crystal	space group	theory	E$_{surf}$ [J/m2]
orthorhombic YbAu$_3$(001) surface	Pmmn, orthorhombic	r2SCAN+rVV10	1.12